First-principles data

With PBEsol, we obtain for Ge4Hf2O16TiZr (space group Pmm2) an excess enthalpy over a mechanical mixture of Imm2 HfTiGe2O8 and Imm2 HfZrGe2O8 of 5.121 meV/atom and a hole effective mass (harmonic mean over directions) of 1.716 mₑ.